First-principles data

Au1 Ga3 Ge2 La3 in P31m / HISS / near-Fermi-level density of states (DOS, window half-width ≈ 0.4 eV) 0.356 states/eV per atom
Bi1 Pd3 in Pmma / hybrid DFT (HSE06) / near-Fermi-level density of states (DOS, window half-width ≈ 0.4 eV) 0.357 states/eV per atom
Au4 Ge3 Sb1 Sr2 in C222, Ca(Sr), 1-in-6 replacement / WC / near-Fermi-level density of states (DOS, window half-width ≈ 0.4 eV) 0.371 states/eV per atom
Al5 Pd1 Y3 in P31m / vdW-DF2 / near-Fermi-level density of states (DOS, window half-width ≈ 0.4 eV) 0.360 states/eV per atom